Calculated properties

- amorphous InGaZnO_x (In/Ga/Zn molar ratio 1/4/1), O atom (bonded to 1 In, 2 Ga and 1 Zn; 2.57 Å from the defect) at an O vacancy holding one H (charge +1; as H on metal; the missing O was bonded to 1 In, 2 Ga and 1 Zn; nearest metals Ga at 1.8 Å, Zn at 2.1 Å, Ga at 2.3 Å, In at 2.4 Å and Ga at 3.5 Å): r²SCAN (remark: such values missed their lab check; a learned potential made the glass) quadrupole coupling C_Q of ¹⁷O 1.70 MHz, field-gradient asymmetry η 0.88
- amorphous Ga-Zn oxide (Ga:Zn = 5:1), O atom (bonded to 3 Ga and 1 Zn; 2.41 Å from the defect) at an O vacancy holding two H (charge 0; as two H on metals; the missing O was bonded to 3 Ga; nearest metals Ga at 1.9 Å, Ga at 2.1 Å, Ga at 2.6 Å, Ga at 3.0 Å and Ga at 3.4 Å): LAK on r²SCAN geometries (remark: such values missed their lab check; a learned potential made the glass) quadrupole coupling C_Q of ¹⁷O 4.28 MHz